Computed values

vanadium nitride VN (space group P6$_3$mc, No. 186), under 9 GPa pressure
functional: GGA-PBEsol
total DOS at the Fermi energy: 0.406 states/eV per atom
average electron speed at the Fermi level: 2.372 10⁵ m/s
H − H$_{B1}$: 330.2 meV atom⁻¹

copper zinc tin oxide CuZnSn$_2$O$_6$ (space group R3, No. 146)
functional: GGA-PBEsol
total DOS at the Fermi energy: 0.481 states/eV per atom
spin polarization near E$_F$: -100 %
highest spin magnetic moment among all atomic sites: 0.616 μ_B

Cr₂MoCN₂ (space group No. 38)
functional: GGA-PBEsol
total DOS at the Fermi energy: 0.576 states/eV per atom

zirconium carbide Zr$_3$C (space group R$\bar{3}$c, No. 167)
functional: GGA-PBE
total DOS at the Fermi energy: 0.885 states/eV per atom

Ag (space group Fm-3m)
functional: AM05
total DOS at the Fermi energy: 0.261 states/eV per atom
average electron speed at the Fermi level: 14.54 10⁵ m/s
elastic stiffness c11: 130.3 GPa
elastic stiffness c12: 100.4 GPa
experiment: C11 122 GPa (cubic, 298 K), C12 94 GPa (fcc, single crystal, 300 K)

niobium tungsten carbide NbWC$_2$ (space group P$\bar{6}$m2, No. 187)
functional: GGA-PBE
remark: doubtful
total DOS at the Fermi energy: 0.378 states/eV per atom
average electron speed at the Fermi level: 6.855 10⁵ m/s

α-MoSi$_2$ (space group I4/mmm, No. 139)
functional: LDA (VWN)+SOC
total DOS at the Fermi energy: 0.084 states/eV per atom

Cu3Au-type MnNi$_3$
functional: GGA-PBE
total DOS at the Fermi energy: 0.931 states/eV per atom
average electron speed at the Fermi level: 2.576 10⁵ m/s
spin polarization near E$_F$: 3.89 %
highest spin magnetic moment among all atomic sites: 3.017 μ_B
experiment: ordered moment 3.2 μB (for Mn, ordered alloy)

IrNiSi (space group F-43m)
functional: r2SCAN meta-GGA
total DOS at the Fermi energy: 0.749 states/eV per atom
average electron speed at the Fermi level: 3.923 10⁵ m/s

HfRuN2 (space group P-3m1)
functional: revPBE
total DOS at the Fermi energy: 0.704 states/eV per atom
average electron speed at the Fermi level: 2.026 10⁵ m/s

La-Au-Sn compound LaAuSn (space group P6$_3$mc, No. 186)
functional: GGA-PBEsol
total DOS at the Fermi energy: 0.122 states/eV per atom

manganese gallium aluminum germanide Mn$_2$GaAlGe$_2$ (space group P4mm, No. 99)
functional: DFT-LDA
total DOS at the Fermi energy: 0.838 states/eV per atom
spin polarization near E$_F$: -74.38 %
highest spin magnetic moment among all atomic sites: 1.617 μ_B